Simulation summary

Crystal  Symmetry  Functional  Result
rubidium lead manganese bromide Rb3PbMn2Br9  P-3m1  r²SCAN+U+rVV10  sizes of spin moments (with spin-orbit coupling, Mn) 4.50 μB
cesium europium tungsten oxide CsEuW2O8  C2/c  r2SCAN  sizes of spin moments (with spin-orbit coupling, Eu) 5.94 μB
Sc-Ta-Al compound ScTaAl2  P4/mmm  r2SCAN  sizes of spin moments (with spin-orbit coupling, Sc) 0.37 μB
manganese tin oxide MnSnO4  Cmmm  r²SCAN+U  sizes of spin moments (with spin-orbit coupling, Mn) 2.65 μB
Ti-V-W-Mo compound TiVWMo  F-43m  r2SCAN  sizes of spin moments (with spin-orbit coupling, V) 1.29 μB
nickel vanadium telluride Ni3VTe4  P-43m  r2SCAN  sizes of spin moments (with spin-orbit coupling, Ni) 0.33 μB; sizes of spin moments (with spin-orbit coupling, V) 1.04 μB; net spin moment (with spin-orbit coupling) 2.25 μB per formula unit
radium yttrium manganese oxide Ra4YMn3O12  R-3m  r²SCAN+U  sizes of spin moments (with spin-orbit coupling, Mn) 2.49 μB; net spin moment (with spin-orbit coupling) 8.02 μB per formula unit
CuCoMnTe3  P21/m  r²SCAN+rVV10  sizes of spin moments (with spin-orbit coupling, Co) 1.87 μB; sizes of spin moments (with spin-orbit coupling, Mn) 3.91 μB; net spin moment (with spin-orbit coupling) 1.71 μB per formula unit